Computed values

When the reaction Pt(CH3)2(CO)2* → Pt(CH3)(CO)2* + CH3* on Si-terminated PtSi(011) (axes b < a < c) precovered with 5.7 Cl per nm² (1.58 nm² cell) is calculated with harmonic transition-state theory on RPBE//rev-vdW-DF2 (remark: the surface itself rearranges; may be too fast, as any rise to the separated fragments isn't counted; the reactant is unbound in this method, so this means little), the log10 of the forward rate constant in s⁻¹ (200 °C) is -23.6, the log10 of the forward rate constant in s⁻¹ (300 °C) is -17.5 and the log10 of the forward rate constant in s⁻¹ (400 °C) is -13.2.
When the reaction CH2CHCHCH2* + O* → CH2CHCHCH* + OH* on Rh(100) is calculated with harmonic transition-state theory on optB88-vdW//rev-vdW-DF2 (remark: the same calculation in rev-vdW-DF2 missed its lab check on barriers), the log10 of the forward rate constant in s⁻¹ (200 °C, per site at unit coverages) is 0.8, the log10 of the forward rate constant in s⁻¹ (300 °C, per site at unit coverages) is 2.7, the log10 of the forward rate constant in s⁻¹ (400 °C, per site at unit coverages) is 4.1 and the log10 of the backward rate constant in s⁻¹ (300 °C, per site at unit coverages) is 3.4.
When the elementary step CH<sub>3</sub>NCH<sub>2</sub>* + * → CH<sub>3</sub>NCH* + H* on Pt(111) is calculated with harmonic transition-state theory on optB88-vdW//rev-vdW-DF2 (remark: the same calculation in rev-vdW-DF2 missed its lab check on barriers), the log10 of the forward rate constant in s⁻¹ (200 °C) is 8.2, the log10 of the forward rate constant in s⁻¹ (300 °C) is 9.2, the log10 of the forward rate constant in s⁻¹ (400 °C) is 9.9, the log10 of the backward rate constant in s⁻¹ (300 °C, per site at unit coverages) is 4.8 and the log10 of the reaction probability per collision from the gas (300 °C) is 0.0.
When the reaction SiH<sub>2</sub>Cl<sub>2</sub>* → SiH<sub>2</sub>Cl* + Cl* on Ni/Si-terminated NiSi(111) precovered with 1.9 (Cp) per nm² (1.54 nm² surface supercell) is calculated with harmonic transition-state theory on optB88-vdW//rev-vdW-DF2 (remark: the same calculation in rev-vdW-DF2 missed its lab check on clean surfaces' barriers; an adsorbed state may be short-lived; getting through the layer probably has a higher barrier; only an estimate, as no saddle converged), the log10 of the forward rate constant in s⁻¹ (200 °C) is 10.0, the log10 of the forward rate constant in s⁻¹ (300 °C) is 10.2 and the log10 of the forward rate constant in s⁻¹ (400 °C) is 10.3.
We ran harmonic transition-state theory on rev-vdW-DF2 on the reaction AlH3I* + Cu* → AlH2I* + CuH* on Al/Cu-terminated θ-CuAl2(101) (remark: this method missed its lab check on barriers) and found that its log10 of the forward rate constant in s⁻¹ (200 °C, per site at unit coverages) is 9.7, its log10 of the forward rate constant in s⁻¹ (300 °C, per site at unit coverages) is 10.3, its log10 of the forward rate constant in s⁻¹ (400 °C, per site at unit coverages) is 10.8 and its log10 of the backward rate constant in s⁻¹ (300 °C, per site at unit coverages) is 9.7.
We ran harmonic transition-state theory on RPBE//rev-vdW-DF2 on the reaction SiHCl3* → SiCl3* + H* on Si-terminated tetragonal WSi2(112) precovered with 4.0 N(CH3)2 per nm² (1.24 nm² cell) (remark: the barrier may be too low, as DFT didn't follow the whole path; may be too fast, as any rise to the separated fragments isn't counted; the reactant is unbound in this method, so this means little) and found that its log10 of the forward rate constant in s⁻¹ (200 °C) is -0.6, its log10 of the forward rate constant in s⁻¹ (300 °C) is 1.7 and its log10 of the forward rate constant in s⁻¹ (400 °C) is 3.4.
When H loss from cyclo[CH<sub>2</sub>CH<sub>2</sub>CH<sub>2</sub>CH<sub>2</sub>CHCH]* to the surface, giving cyclo[CH<sub>2</sub>CH<sub>2</sub>CH<sub>2</sub>CHCHCH]* + H*, on Al/Ru-terminated RuAl(110) is calculated with harmonic transition-state theory on r2SCAN+rVV10//rev-vdW-DF2 (remark: the same calculation in rev-vdW-DF2 missed its lab check on barriers; the slab's lower magnetic state isn't used), the log10 of the forward rate constant in s⁻¹ (200 °C) is 12.9, the log10 of the forward rate constant in s⁻¹ (300 °C) is 12.9, the log10 of the forward rate constant in s⁻¹ (400 °C) is 12.8, the log10 of the backward rate constant in s⁻¹ (300 °C, per site at unit coverages) is 6.6 and the log10 of the reaction probability per collision from the gas (300 °C) is 0.0.
When the reaction TiCpCl3* → TiCpCl2* + Cl* on Al-terminated γ-TiAl(110) precovered with 17.5 Al per nm² (1.37 nm² surface supercell) is calculated with harmonic transition-state theory on optB88-vdW//rev-vdW-DF2 (remark: the same calculation in rev-vdW-DF2 missed its lab check on clean surfaces' barriers; an adsorbed state may be short-lived; may be too fast, as any rise to the separated fragments isn't counted), the log10 of the forward rate constant in s⁻¹ (200 °C) is 11.8, the log10 of the forward rate constant in s⁻¹ (300 °C) is 12.0 and the log10 of the forward rate constant in s⁻¹ (400 °C) is 12.0.
When the reaction NiCp(NO)* → Ni(cyclo[CCHCHCHCH])(NO)* + H* on Al/Ni-terminated NiAl(110) precovered with 22.4 Ni per nm² (0.94 nm² cell) is calculated with harmonic transition-state theory on RPBE//rev-vdW-DF2 (remark: the surface itself rearranges; the layer rearranges into a higher form than its reference, and a lower one may exist; an adsorbed state may be short-lived; may be too fast, as any rise to the separated fragments isn't counted), the log10 of the forward rate constant in s⁻¹ (200 °C) is 6.8, the log10 of the forward rate constant in s⁻¹ (300 °C) is 7.9 and the log10 of the forward rate constant in s⁻¹ (400 °C) is 8.7.
We ran harmonic transition-state theory on r2SCAN+rVV10//rev-vdW-DF2 on the elementary step CH<sub>2</sub>CCHCCH* + * → CHCCHCCH* + H* on Ir(100) (remark: the same calculation in rev-vdW-DF2 missed its lab check on barriers) and found that its log10 of the forward rate constant in s⁻¹ (200 °C) is 8.6, its log10 of the forward rate constant in s⁻¹ (300 °C) is 9.4, its log10 of the forward rate constant in s⁻¹ (400 °C) is 9.9, its log10 of the backward rate constant in s⁻¹ (300 °C, per site at unit coverages) is 6.6 and its log10 of the reaction probability per collision from the gas (300 °C) is 0.0.
We ran harmonic transition-state theory on optB88-vdW//rev-vdW-DF2 on the reaction SiCl4* → SiCl3* + Cl* on Co/Si-terminated CoSi(100) precovered with 3.4 PF3 per nm² (1.17 nm² cell) (remark: the same calculation in rev-vdW-DF2 missed its lab check on clean surfaces' barriers; DFT didn't follow the whole path; may be too fast, as any rise to the separated fragments isn't counted) and found that its log10 of the forward rate constant in s⁻¹ (200 °C) is 6.4, its log10 of the forward rate constant in s⁻¹ (300 °C) is 7.4 and its log10 of the forward rate constant in s⁻¹ (400 °C) is 8.0.
When the reaction Hf(N(CH3)2)2CpN* + H* → Hf(N(CH3)2)CpN* + HN(CH3)2* on Hf/N-terminated HfN(100) is calculated with harmonic transition-state theory on rev-vdW-DF2 (remark: this method missed its lab check on barriers; a much lower path may exist), the log10 of the forward rate constant in s⁻¹ (200 °C, per site at unit coverages) is -7.5, the log10 of the forward rate constant in s⁻¹ (300 °C, per site at unit coverages) is -3.8, the log10 of the forward rate constant in s⁻¹ (400 °C, per site at unit coverages) is -1.2 and the log10 of the backward rate constant in s⁻¹ (300 °C, per site at unit coverages) is -1.9.
When H transfer to the surface (SiH<sub>3</sub>Cl* → SiH<sub>2</sub>Cl* + H*) on the Si-terminated NiSi<sub>2</sub>(111) slab with a preadsorbed Ni layer of 15.6 atoms nm⁻² (1.15 nm² surface supercell) is calculated with harmonic transition-state theory on rev-vdW-DF2 (remark: this method missed its lab check on clean surfaces' barriers), the log10 of the forward rate constant in s⁻¹ (200 °C) is 11.8, the log10 of the forward rate constant in s⁻¹ (300 °C) is 12.1, the log10 of the forward rate constant in s⁻¹ (400 °C) is 12.2, the log10 of the backward rate constant in s⁻¹ (300 °C, per site at unit coverages) is 11.7 and the log10 of the reaction probability per collision from the gas (300 °C) is 0.0.
We ran harmonic transition-state theory on optB88-vdW//rev-vdW-DF2 on the reaction HCOOH* → HCOO* + H* on Ru(0001) precovered with 1.3 (Cp) per nm² (1.59 nm² cell) (remark: the same calculation in rev-vdW-DF2 missed its lab check on clean surfaces' barriers) and found that its log10 of the forward rate constant in s⁻¹ (200 °C) is 12.7, its log10 of the forward rate constant in s⁻¹ (300 °C) is 12.8, its log10 of the forward rate constant in s⁻¹ (400 °C) is 12.9 and its log10 of the backward rate constant in s⁻¹ (300 °C, per site at unit coverages) is 1.9.
When the reaction ZrCp2Cl2* + H* → ZrCp2Cl* + HCl* on Si-terminated ZrSi2(021) (axes c < a < b) is calculated with harmonic transition-state theory on optB88-vdW//rev-vdW-DF2 (remark: the same calculation in rev-vdW-DF2 missed its lab check on barriers; a lower path, on which other bonds change too, may exist; the barrier may be far too high, as the path may not begin at the reactant's lowest pose), the log10 of the forward rate constant in s⁻¹ (200 °C, per site at unit coverages) is -6.9, the log10 of the forward rate constant in s⁻¹ (300 °C, per site at unit coverages) is -3.4, the log10 of the forward rate constant in s⁻¹ (400 °C, per site at unit coverages) is -0.9 and the log10 of the backward rate constant in s⁻¹ (300 °C, per site at unit coverages) is 10.6.
When the surface reaction MoO<sub>2</sub>Cl<sub>2</sub>_ads → MoO<sub>2</sub>Cl_ads + Cl_ads on Mo(110) with 7.1 × 10¹⁴ cm⁻² of preadsorbed CO (1.12 nm² surface supercell) is calculated with harmonic transition-state theory on rev-vdW-DF2 (remark: this method missed its lab check on clean surfaces' barriers; it may split as it lands; may be too fast, as any rise to the separated fragments isn't counted), the log10 of the forward rate constant in s⁻¹ (200 °C) is 11.6, the log10 of the forward rate constant in s⁻¹ (300 °C) is 11.8 and the log10 of the forward rate constant in s⁻¹ (400 °C) is 11.9.
We ran harmonic transition-state theory on r2SCAN+rVV10//rev-vdW-DF2 on the elementary step *HI → *H + *I on the Si-terminated (110) surface of Mo<sub>5</sub>Si<sub>3</sub> (remark: the same calculation in rev-vdW-DF2 missed its lab check on barriers) and found that its log10 of the forward rate constant in s⁻¹ (200 °C) is 12.1, its log10 of the forward rate constant in s⁻¹ (300 °C) is 12.2, its log10 of the forward rate constant in s⁻¹ (400 °C) is 12.3, its log10 of the backward rate constant in s⁻¹ (300 °C, per site at unit coverages) is -5.6 and its log10 of the reaction probability per collision from the gas (300 °C) is 0.0.
We ran harmonic transition-state theory on RPBE//rev-vdW-DF2 on the elementary step CH<sub>2</sub>CCH<sub>2</sub>* + * → CH<sub>2</sub>CCH* + H* on Co(0001) (remark: the program warned about an electronic state; the saddle is mainly another motion than the bond's breaking) and found that its log10 of the forward rate constant in s⁻¹ (200 °C) is 10.3, its log10 of the forward rate constant in s⁻¹ (300 °C) is 10.7 and its log10 of the forward rate constant in s⁻¹ (400 °C) is 11.0.
When the reaction Mo(CO)6* → Mo(CO)5* + CO* on Mo/Si-terminated tetragonal MoSi2(110) is calculated with harmonic transition-state theory on RPBE//rev-vdW-DF2 (remark: DFT didn't follow the whole path; the saddle is mainly another motion than the bond's breaking; the reactant is unbound in this method, so this means little), the log10 of the forward rate constant in s⁻¹ (200 °C) is 9.3, the log10 of the forward rate constant in s⁻¹ (300 °C) is 9.8 and the log10 of the forward rate constant in s⁻¹ (400 °C) is 10.2.
We ran harmonic transition-state theory on r2SCAN+rVV10//rev-vdW-DF2 on the reaction TiF4* + SiCl3* → TiF3* + SiCl3F* on Si/Ti-terminated C54-TiSi2(131) (axes a < b < c) (remark: the same calculation in rev-vdW-DF2 missed its lab check on barriers; further bonds break past the saddle) and found that its log10 of the forward rate constant in s⁻¹ (200 °C, per site at unit coverages) is -1.7, its log10 of the forward rate constant in s⁻¹ (300 °C, per site at unit coverages) is 0.8, its log10 of the forward rate constant in s⁻¹ (400 °C, per site at unit coverages) is 2.5 and its log10 of the backward rate constant in s⁻¹ (300 °C, per site at unit coverages) is 10.0.
When the elementary step CH<sub>2</sub>CNHCH* + * → CH<sub>2</sub>CNHC* + H* on Ni(111) is calculated with harmonic transition-state theory on RPBE//rev-vdW-DF2, the log10 of the forward rate constant in s⁻¹ (200 °C) is 5.2, the log10 of the forward rate constant in s⁻¹ (300 °C) is 6.6, the log10 of the forward rate constant in s⁻¹ (400 °C) is 7.6 and the log10 of the backward rate constant in s⁻¹ (300 °C, per site at unit coverages) is 7.4.
We ran harmonic transition-state theory on rev-vdW-DF2 on the reaction CN* → C* + N* on Al/Co-terminated CoAl(110) precovered with 3.3 I per nm² (0.91 nm² surface supercell) (remark: this method missed its lab check on clean surfaces' barriers) and found that its log10 of the forward rate constant in s⁻¹ (200 °C) is -12.0, its log10 of the forward rate constant in s⁻¹ (300 °C) is -7.8, its log10 of the forward rate constant in s⁻¹ (400 °C) is -4.8 and its log10 of the backward rate constant in s⁻¹ (300 °C, per site at unit coverages) is -4.6.
We ran harmonic transition-state theory on optB88-vdW//rev-vdW-DF2 on the reaction AlBr* + H* → Al* + HBr* on Al-terminated D023-ZrAl3(110) (remark: the same calculation in rev-vdW-DF2 missed its lab check on barriers; the path's real top is probably higher; only an estimate, as no saddle converged) and found that its log10 of the forward rate constant in s⁻¹ (200 °C, per site at unit coverages) is -3.9, its log10 of the forward rate constant in s⁻¹ (300 °C, per site at unit coverages) is -0.7, its log10 of the forward rate constant in s⁻¹ (400 °C, per site at unit coverages) is 1.5 and its log10 of the backward rate constant in s⁻¹ (300 °C, per site at unit coverages) is 12.0.
We ran harmonic transition-state theory on optB88-vdW//rev-vdW-DF2 on the elementary step Al(CH<sub>2</sub>CHCH<sub>2</sub>)I<sub>2</sub>* + * → AlI<sub>2</sub>* + CH<sub>2</sub>CHCH<sub>2</sub>* on Al-terminated Ni<sub>2</sub>Al<sub>3</sub>(10-11) (remark: the same calculation in rev-vdW-DF2 missed its lab check on barriers; the barrier may be too low, as DFT didn't follow the whole path) and found that its log10 of the forward rate constant in s⁻¹ (200 °C) is 4.6, its log10 of the forward rate constant in s⁻¹ (300 °C) is 6.0, its log10 of the forward rate constant in s⁻¹ (400 °C) is 7.0, its log10 of the backward rate constant in s⁻¹ (300 °C, per site at unit coverages) is 5.0 and its log10 of the reaction probability per collision from the gas (300 °C) is 0.0.
When the reaction RuF5* → RuF4* + F* on Ru/Si-terminated CsCl-type RuSi(110) with 7.2 CH3 per nm² preadsorbed (supercell area of 0.97 nm²) is calculated with harmonic transition-state theory on RPBE//rev-vdW-DF2 (remark: the surface itself rearranges; the layer rearranges into a higher form than its reference, and a lower one may exist; the saddle has no imaginary mode on a rigid slab; the saddle is mainly another motion than the bond's breaking; may be too fast, as any rise to the separated fragments isn't counted), the log10 of the forward rate constant in s⁻¹ (200 °C) is 8.7, the log10 of the forward rate constant in s⁻¹ (300 °C) is 9.5 and the log10 of the forward rate constant in s⁻¹ (400 °C) is 10.1.
We ran harmonic transition-state theory on r2SCAN+rVV10//rev-vdW-DF2 on the reaction Al(Me-amd)Cl* → AlCl* + Me-amd* on Al/Cu-terminated η2-CuAl(001) (axes b < c < a) (Me-amd: N,N'-dimethylacetamidinate) (remark: the same calculation in rev-vdW-DF2 missed its lab check on barriers; the saddle has no imaginary mode on a rigid slab) and found that its log10 of the forward rate constant in s⁻¹ (200 °C) is 1.6, its log10 of the forward rate constant in s⁻¹ (300 °C) is 3.8, its log10 of the forward rate constant in s⁻¹ (400 °C) is 5.3 and its log10 of the backward rate constant in s⁻¹ (300 °C, per site at unit coverages) is 8.2.
We ran harmonic transition-state theory on optB88-vdW//rev-vdW-DF2 on the reaction Ta(NH2)(Cp)* + H* → Ta(NH2)* + CpH* on N-terminated ε-TaN(10-11) (remark: the same calculation in rev-vdW-DF2 missed its lab check on barriers; the surface itself rearranges; a much lower path may exist; the path's real top is probably higher; only an estimate, as no saddle converged) and found that its log10 of the forward rate constant in s⁻¹ (200 °C, per site at unit coverages) is -20.9, its log10 of the forward rate constant in s⁻¹ (300 °C, per site at unit coverages) is -14.9, its log10 of the forward rate constant in s⁻¹ (400 °C, per site at unit coverages) is -10.7 and its log10 of the backward rate constant in s⁻¹ (300 °C, per site at unit coverages) is -1.5.
We ran harmonic transition-state theory on r2SCAN+rVV10//rev-vdW-DF2 on the reaction NH3* + Br* → NH2* + HBr* on Sc/Si-terminated ScSi(010) (axes c < a < b) (remark: the same calculation in rev-vdW-DF2 missed its lab check on barriers; a lower minimum lies just before the saddle) and found that its log10 of the forward rate constant in s⁻¹ (200 °C, per site at unit coverages) is -14.9, its log10 of the forward rate constant in s⁻¹ (300 °C, per site at unit coverages) is -10.1 and its log10 of the forward rate constant in s⁻¹ (400 °C, per site at unit coverages) is -6.8.
When the reaction Al(N(CH3)2)2(Cp)* → Al(N(CH3)2)(Cp)* + N(CH3)2* on Al/Ir-terminated IrAl(110) is calculated with harmonic transition-state theory on r2SCAN+rVV10//rev-vdW-DF2 (remark: the same calculation in rev-vdW-DF2 missed its lab check on barriers; an adsorbate's ring lies on the surface, and has nearly left its metal), the log10 of the forward rate constant in s⁻¹ (200 °C) is 1.1, the log10 of the forward rate constant in s⁻¹ (300 °C) is 3.3, the log10 of the forward rate constant in s⁻¹ (400 °C) is 4.8 and the log10 of the backward rate constant in s⁻¹ (300 °C, per site at unit coverages) is 3.1.
When CH<sub>2</sub>N* → HCN* + H* on Si-terminated Mo<sub>3</sub>Si(110) with 17.7 Si/nm² preadsorbed (1.35 nm² surface supercell) is calculated with harmonic transition-state theory on rev-vdW-DF2 (remark: this method missed its lab check on clean surfaces' barriers; the surface itself rearranges; the layer rearranges into a higher form than its reference, and a lower one may exist; the search may have missed a lower arrangement of the layer), the log10 of the forward rate constant in s⁻¹ (200 °C) is -0.5, the log10 of the forward rate constant in s⁻¹ (300 °C) is 1.9 and the log10 of the forward rate constant in s⁻¹ (400 °C) is 3.7.
When the reaction Co(iPr-dad)2* → Co(iPr-dad)* + iPr-dad* on Si-terminated CoSi2(111) precovered with 2.0 N(CH3)2 per nm² (1.49 nm² cell, iPr-dad: 1,4-diisopropyl-1,4-diazabutadiene) is calculated with harmonic transition-state theory on optB88-vdW//rev-vdW-DF2 (remark: the same calculation in rev-vdW-DF2 missed its lab check on clean surfaces' barriers; the barrier may be too high, as the path starts above the reactants' lowest state; DFT didn't follow the whole path; may be too fast, as any rise to the separated fragments isn't counted), the log10 of the forward rate constant in s⁻¹ (200 °C) is -8.9, the log10 of the forward rate constant in s⁻¹ (300 °C) is -5.7, the log10 of the forward rate constant in s⁻¹ (400 °C) is -3.5 and the log10 of the reaction probability per collision from the gas (300 °C, if the layer doesn't block it) is -13.2.
When Si<sub>3</sub>H<sub>8</sub>* → SiH<sub>3</sub>SiHSiH<sub>3</sub>* + H* on Si-terminated HfSi(210) (b < c < a) is calculated with harmonic transition-state theory on rev-vdW-DF2 (remark: this method missed its lab check on barriers; an adsorbate has partly split; the barrier may be too low, as DFT didn't follow the whole path), the log10 of the forward rate constant in s⁻¹ (200 °C) is 6.7, the log10 of the forward rate constant in s⁻¹ (300 °C) is 8.0 and the log10 of the forward rate constant in s⁻¹ (400 °C) is 8.9.